Simulation summary

- (0001) surface of β-Si₃N₄ with NH₂ and NH coverages of 6.0 and 6.0 nm⁻², Si atom (in H8NSi3; bonded to 2 H and N, and to N of the surface) of the adsorbed product of the step N-H* + SiH3(NSi2H6) → N-SiH2(NSi2H6)* + H2, coverage 0.67 per nm²: HSE06 ΔSCF on r2SCAN+rVV10 geometries (remark: not checked against measurements; the product may have lower forms) core-level Si 2p3/2 binding-energy shift (relative to Si bonded to 3 H and N in gaseous SiH3(NSi2H6)) -1.76 eV
- Ga-for-Ir substitution in amorphous Ir₄₅Ta₅₅, mean over sites: RPBE on r2SCAN geometries (remark: not checked against measurements; a learned potential made the glass; only 2 sites gave a value; sites were chosen for an easy hop of the host's atom) binding energy to a neighbouring Ir vacancy (positive if they attract) -0.07 eV, barrier to hop into a neighbouring Ir vacancy 0.71 eV